Computed values

* BaB₂P₄ (C2, no. 5): r2SCAN+rVV10 mass density 3.40 g/cm³, energy relative to the most stable decomposition products 118 meV per atom, cohesion energy 4.75 eV/atom
* LaMg₂P₂ (P-3m1, no. 164): r2SCAN+rVV10 mass density 3.74 g/cm³, energy relative to the most stable decomposition products -19 meV per atom, cohesion energy 4.14 eV/atom, density of states at the Fermi level 0.32 per eV per atom
* D022 TaPd₃ (I4/mmm, no. 139): r2SCAN meta-GGA mass density 13.68 g/cm³, cohesion energy 5.55 eV/atom, density of states at the Fermi level 0.33 per eV per atom
* Ta₃Sb₅O₁₆ (P1, no. 1): r2SCAN meta-GGA mass density 7.16 g/cm³, energy relative to the most stable decomposition products 3 meV per atom, cohesion energy 5.61 eV/atom
* NiCu₄Al₂ (R-3m, no. 166): DFT (PBEsol) mass density 7.35 g/cm³, density of states at the Fermi level 0.34 per eV per atom
* cubic inverse perovskite Ba₃SnN: r2SCAN meta-GGA mass density 5.34 g/cm³, energy relative to the most stable decomposition products 68 meV per atom, cohesion energy 3.51 eV/atom, density of states at the Fermi level 1.25 per eV per atom
* Sr₂Cu₂Se (R-3m, no. 166): r2SCAN meta-GGA mass density 4.95 g/cm³, energy relative to the most stable decomposition products 89 meV per atom, cohesion energy 3.68 eV/atom, density of states at the Fermi level 0.31 per eV per atom
* NbFeRh₂ (P4/mmm, no. 123): r2SCAN meta-GGA mass density 10.13 g/cm³, cohesion energy 5.83 eV/atom, density of states at the Fermi level 0.58 per eV per atom
* CsBa2Nb4N8 (I4/mmm): r2SCAN meta-GGA mass density 5.44 g/cm³, energy relative to the most stable decomposition products 97 meV per atom, cohesion energy 5.66 eV/atom, density of states at the Fermi level 0.16 per eV per atom
* AlIBr₄ (C2/m, no. 12): rev-vdW-DF2 mass density 3.53 g/cm³
* CsBeNbO₄ (F-43m, no. 216): r2SCAN meta-GGA mass density 3.85 g/cm³, energy relative to the most stable decomposition products 32 meV per atom, cohesion energy 5.95 eV/atom
* CaNiN (calcium nickel nitride) (P4/mmm, no. 123): r2SCAN+rVV10 mass density 4.26 g/cm³, cohesion energy 4.73 eV/atom
* Ca₅Pt₃Au₂As₅ (P-6m2, no. 187): r2SCAN+rVV10 mass density 7.99 g/cm³, energy relative to the most stable decomposition products 29 meV per atom, cohesion energy 4.53 eV/atom, density of states at the Fermi level 0.46 per eV per atom
* ThSiS (P4/nmm): r2SCAN meta-GGA mass density 7.32 g/cm³, energy relative to the most stable decomposition products 11 meV per atom, cohesion energy 6.01 eV/atom, density of states at the Fermi level 0.19 per eV per atom; vs experiment: ThSiS (tetragonal, P4/nmm): density 7.42 g/cm³ (powder, calculated from X-ray cell)
* Sn₆SiO₈ (F-43m, no. 216): r2SCAN meta-GGA mass density 5.18 g/cm³, energy relative to the most stable decomposition products 47 meV per atom, cohesion energy 4.77 eV/atom
* CuBe₂BS₄ (P-42₁m, no. 113): r2SCAN meta-GGA mass density 3.22 g/cm³, energy relative to the most stable decomposition products 7 meV per atom, cohesion energy 4.51 eV/atom
* CsLi₃F₄ (P-62c, no. 190): r2SCAN meta-GGA mass density 3.11 g/cm³, energy relative to the most stable decomposition products 44 meV per atom, cohesion energy 4.17 eV/atom
* CsCuMgTe₂ (P2/m, no. 10): r2SCAN+rVV10 mass density 5.10 g/cm³, cohesion energy 3.23 eV/atom
* LiBiO₂ (P2₁/m, no. 11): r2SCAN+rVV10 mass density 7.41 g/cm³, energy relative to the most stable decomposition products 41 meV per atom, cohesion energy 4.06 eV/atom
* LiTiCu₄ (F-43m, no. 216): r2SCAN meta-GGA mass density 6.56 g/cm³, cohesion energy 3.63 eV/atom, density of states at the Fermi level 0.80 per eV per atom
* LiAlSnSe4 (I-4): r2SCAN meta-GGA mass density 4.15 g/cm³, energy relative to the most stable decomposition products 19 meV per atom, cohesion energy 3.54 eV/atom
* Ag2ScInS4 (R-3m): r2SCAN+rVV10 mass density 5.40 g/cm³, energy relative to the most stable decomposition products 12 meV per atom, cohesion energy 4.17 eV/atom
* Na2O2 (P-6m2): r2SCAN+rVV10 mass density 2.67 g/cm³, energy relative to the most stable decomposition products 24 meV per atom, cohesion energy 3.20 eV/atom; vs experiment: Na2O2 (P-62m): density 2.61 g/cm³
* Hg₂MoO₂F₄ (C2, no. 5): r2SCAN+rVV10 mass density 7.06 g/cm³, energy relative to the most stable decomposition products 32 meV per atom, cohesion energy 3.81 eV/atom
* LuThAsS (R3m, no. 160): r2SCAN meta-GGA mass density 9.21 g/cm³, energy relative to the most stable decomposition products 56 meV per atom, cohesion energy 5.85 eV/atom, density of states at the Fermi level 0.50 per eV per atom
* CoNi2ZnN (P4/mmm): r2SCAN meta-GGA mass density 8.19 g/cm³, energy relative to the most stable decomposition products -1 meV per atom, cohesion energy 4.20 eV/atom, density of states at the Fermi level 0.35 per eV per atom
* Pb₂ScF₇ (Immm, no. 71): r2SCAN meta-GGA mass density 7.29 g/cm³, energy relative to the most stable decomposition products 92 meV per atom, cohesion energy 4.74 eV/atom
* CaLu₂Co₂ (R-3m, no. 166): r2SCAN meta-GGA mass density 6.62 g/cm³, cohesion energy 4.12 eV/atom, density of states at the Fermi level 0.503 per eV per atom
* KNaAl2Te4 (I422): r2SCAN+rVV10 mass density 4.30 g/cm³, energy relative to the most stable decomposition products 7 meV per atom, cohesion energy 3.32 eV/atom
* LuCd₂ (P6/mmm, no. 191): r2SCAN+rVV10 mass density 9.78 g/cm³, energy relative to the most stable decomposition products -16 meV per atom, cohesion energy 2.72 eV/atom, density of states at the Fermi level 0.56 per eV per atom
* BaNb2O5 (Cmmm): r2SCAN meta-GGA mass density 6.51 g/cm³, energy relative to the most stable decomposition products 26 meV per atom, cohesion energy 6.63 eV/atom, density of states at the Fermi level 0.22 per eV per atom
* CdCN₂ (cadmium carbodiimide) (P6₃/mmc, no. 194): r2SCAN meta-GGA mass density 4.79 g/cm³, energy relative to the most stable decomposition products 8 meV per atom, cohesion energy 4.58 eV/atom